formula & space group & functional & computed energy band gap [eV] \\
\hline
Ag2 Cu1 Sc1 & P4mm & HSE06 hybrid DFT & 0.00 \\